| Compound | Space group | System | Functional | Remark | Result |
|---|---|---|---|---|---|
| CuSbS2O8 | Pm | -0.8% biaxial strain in the (001) plane | PET-MAD-S 1.6 (machine-learned potential) | - | volume per atom 13 Å³/atom |
| ScInGa₂O₆ | Cm, #8 | - | HSE | - | theoretical direct band gap 3.545 eV |
| Sc₂AlIn₃N₆ | P1, #1 | (010) biaxial strain, ε_∥ = +1.5%, ε_⊥ = 0 | GGA-PBE | - | theoretical E_g 1.6 eV |
| thallium monotelluride | I4/mcm, #140 | (100) plane strained biaxially by -1% | MACE-MPA-0 (machine-learned potential) | - | strain energy 0.740 meV per atom; average in-plane stress (tensile positive) -0.333 GPa |
| Zn4Te3S | P1 | - | PW91 | - | theoretical E_g 0.7 eV |
| D019 yttrium trialuminide | P6₃/mmc, #194 | (0001) biaxial strain, ε_∥ = -3.6%, ε_⊥ = 0 | GGA-PBEsol | - | softest optical mode frequency at q = 0 (negative if unstable) 141.4 cm⁻¹ |
| PdPbBi | I4mm | - | r²SCAN | - | total DOS at the Fermi energy 0.388 states/eV per atom; average electron speed at the Fermi level 9.255 10⁵ m/s |
| KLi₂AuO₂ | Imm2, #44 | - | vdW-DF-C09 | - | ΔE relative to the I4mm configuration 284.4 meV per atom |
| In₃Au₅O₄ | C2/m, #12 | - | DFT-LDA | doubtful: it includes the strain energy of another functional's geometry | ΔE_f -0.2 eV per atom |
| Cd₃In | Pm3̄m, #221 | - | GGA-PBE | - | compression modulus 38 GPa |
| NbZrC₂ | P4/mmm, #123 | - | GGA-PBEsol | - | volume per atom 12 Å³/atom |
| PbTiO₂S | Pmm2, #25 | - | HSE | - | theoretical E_g 1.2 eV |